| Formula | Case | Functional | Remark | Result |
|---|---|---|---|---|
| non-crystalline HfO<sub>2</sub> with 6.7 surface OH groups per square nanometer | reaction [C2H2N3]* + HfCp(NMe2)3 → NMe2* + [C2H2N3]Hf(C5H5)(NMe2)2* (HfCp(NMe2)3 = (cyclopentadienyl)tris(dimethylamido)hafnium) at a full inhibitor layer of 1,2,4-triazole (bound by triazole + OH* → C2H2N3* + H2O; 4.2 per nm²), less one molecule per cell,, lateral cell area: 1.19 nm² | rev-vdW-DF2//r2SCAN+rVV10 | not checked against measurements; an unconfirmed saddle; one patch of a glass that a learned potential made | E<sub>TS</sub> − E(separated reactants) 0.68 eV; barrier height measured from the adsorbed state 1.55 eV |
| clean (110) surface of tungsten | reaction [C5H14NSi]* + Y(MeCp)3 → MeCp* + [C5H14NSi]Y(MeCp)2* (Y(MeCp)3 = tris(methylcyclopentadienyl)yttrium) at a full inhibitor layer of (dimethylamino)trimethylsilane (bound by SiMe3(NMe2) → SiC5H14N* + ½ H2; 2.0 per nm²), lateral cell area: 1.48 nm² | r2SCAN+rVV10 | not checked against measurements; from a constrained structure, not a true saddle | E<sub>TS</sub> − E(separated reactants) 1.09 eV; barrier height measured from the adsorbed state 1.86 eV |
| clean (110) surface of copper | MoO2Cl2 adsorbed, 10 Pa gas pressure, 1.08 nm² cell | transition-state theory on optB88-vdW//r2SCAN+rVV10 | not checked against measurements; a structure isn't fully relaxed | log10 of the equilibrium fractional coverage by the intact molecule at 250 °C, ignoring reactions 0.0 |
| OH-terminated α-cristobalite SiO<sub>2</sub>(101) (single silanols, 4.9 OH/nm²) | reaction O-H* + MoCl5 → O-MoCl4* + HCl at a full inhibitor layer of (dimethylamino)trimethylsilane (bound by SiMe3(NMe2) + H* → SiC3H9* + C2H7N; 2.5 per nm²), lateral cell area: 1.63 nm² | r2SCAN+rVV10 | - | H–Cl distance of the forming or breaking bond in the activated complex 1.40 Å; Mo–O distance of the forming or breaking bond in the activated complex 2.03 Å; O–H distance of the forming or breaking bond in the activated complex 1.42 Å; Mo–Cl distance of the forming or breaking bond in the activated complex 2.58 Å |
| TiN(111), with a full layer of O in the places of the next N, and H on one O in three, carrying the product of O-H* + Ru(dmbd)(CO)3 → O-Ru(CO)3(dmbd·H)* | reaction Ru(CO)3(dmbd·H)* + H2 → RuH(CO)3* + dmbd·H2, 0.93 nm² cell | RPBE//r2SCAN+rVV10 | not checked against measurements; the reference surface relaxed to a lower form | reaction energy from the separated reactants to the separated products -0.06 eV |
| clean (0001) surface of ruthenium | HfCl4 adsorbed on a full inhibitor layer of (dimethylamino)dimethyl(octyl)silane (bound by SiMe2(nOct)(NMe2) → SiC12H28N* + ½ H2; 1.9 per nm²), less one molecule per cell,, 10 Pa gas pressure, 1.57 nm² cell | transition-state theory on optB88-vdW//r2SCAN+rVV10 | not checked against measurements; it binds more strongly between the inhibitors; the reference layer relaxed to a lower form; with estimated vibrations | log10 of the equilibrium fractional coverage by the intact molecule at 250 °C, ignoring reactions -7.6 |